Calculated properties

| compound | method | remark | result |
|---|---|---|---|
| amorphous Hf35La25Y25Ti15 oxide | r²SCAN+rVV10 | a learned potential made the glass | Cahill-Watson-Pohl minimum thermal conductivity at room temperature 0.89 W/mK; high-temperature limit of the Cahill-Pohl minimum thermal conductivity 0.98 W/mK; longitudinal elastic wave speed 4.96 km/s; transverse sound speed c$_{T}$ 2.58 km/s |
| amorphous silicon-nitrogen (57 at.% Si and 43 at.% N, 2.510 g/cc) | r²SCAN+rVV10 | a learned potential made the glass; this method failed its lab check; its conductivities tend to be low | κ at room temperature in the Allen-Feldman model 0.959 W/mK; 300 K thermal diffusivity 0.533 mm²/s |
| amorphous Ti65Pb19Nb16 oxide | r²SCAN+rVV10 | a learned potential made the glass; this method failed its lab check; its conductivities tend to be low | thermal conductivity at 600 K from Allen-Feldman theory 1.03 W/mK |
| amorphous Si$_{0.56}$Al$_{0.17}$Ge$_{0.16}$Zr$_{0.11}$O$_{x}$ | r²SCAN+rVV10 | a learned potential made the glass; this method failed its lab check; its conductivities tend to be low | thermal conductivity at 100 K from Allen-Feldman theory 0.423 W/mK; thermal conductivity at 150 K from Allen-Feldman theory 0.572 W/mK; thermal conductivity at 200 K from Allen-Feldman theory 0.672 W/mK; thermal conductivity at 250 K from Allen-Feldman theory 0.744 W/mK; thermal conductivity at 400 K from Allen-Feldman theory 0.872 W/mK; thermal conductivity at 500 K from Allen-Feldman theory 0.918 W/mK |